DFT results

According to PBEsol, TiSnS4 in Pc (on the lattice of ZrSnS4) has a ⟨d_NN⟩ of 2.458 Å and an average distance from the Ti site to its 7 nearest neighbors of 2.542 Å.

According to PBE, Ru₅V₂ScB₂ in Cmmm has a volume per atom of 12.7 Å^3/atom.

According to HSE06@PBE, a sheet of MoSeTe (both in-plane lattice constants changed by +2%) (remark: doubtful) has an E_vac − E_VBM of 5.61 eV.

According to PBEsol, ordered Ga₀.₇₅Al₀.₂₅P₀.₁₂₅As₀.₈₇₅ in P3m1 has a conduction-band effective mass of 0.07 m₀.

At the PBEsol level, Pt₇TaSi₈ in Pm shows a volume per atom of 15.0 Å^3/atom.

In the lab, unstrained MgSiO3 (enstatite, Pbca) shows a band gap of 8.8 eV (300 K, normal-incidence specular reflectance). At the mBJ level, bridgmanite (magnesium metasilicate) in Pnma (-0.75% strain applied along the [100] axis) shows a calculated electronic band gap of 7.37 eV.

According to PET-OMat-S (machine-learned potential), Cu₃Co₇ in Amm2 has a B_0 of 175 GPa.

According to PBE, Zn₄As₂S in P4/mmm has a calculated electronic band gap of 0.00 eV.

According to rSCAN, NaCl-type mercury telluride (NaCl-type starting structure) has a near-Fermi-level density of states (DOS, window half-width ≈ 0.4 eV) of 0.525 states/eV per atom.

According to LDA, Hg3ZnTe4 in P-4m2 (+1.2% biaxial strain in the (001) plane) has an a-axis lattice constant of 4.531 Å, a lattice parameter c of 12.52 Å, a density of 7.606 g/cm^3, a ⟨d_NN⟩ of 2.736 Å, a shortest Zn–X distance (X in the first shell) of 2.646 Å and a distance from Zn to its farthest first-shell neighbor of 2.646 Å.

At the PBE level, Nb₂Ti₅N₇ in C2/m (biaxial ε_∥ = +2.25%, (010) plane) shows a volume per atom of 10.2 Å^3/atom.

At the r2SCAN level, ordered Sn₀.₃₁₂₅Ge₀.₀₆₂₅Si₀.₆₂₅ in P2 (+2% (100) biaxial strain, out-of-plane dimension fixed) shows a strain-induced change in total energy of 9.675 meV atom⁻¹ and a mean in-plane stress (negative in compression) of 3.111 GPa.